Simulation summary

With r²SCAN+rVV10, we obtain for the etch step (*O)3SiF + H2O(g) → (*O)2SiF(OH) + *OH (H2O breaking the Si-O back bond) on amorphous SiO$_{2}$ with an areal fluorine density of 4.1 atoms/nm² (fourfold-coordinated Si, initially 1.56 Å from F and 1.61/1.62/1.64 Å from its O neighbors, 1.62 Å bond dissociates, 1.45 nm² simulation cell) (remark: not checked against measurements; one patch of a glass that a learned potential made; one site of one small amorphous model; the surface is metastable, as it has a lower form) an energy of adsorption before reaction (negative = favourable) of -0.34 eV and an energy of reaction (infinitely separated reactants to product) of -1.02 eV.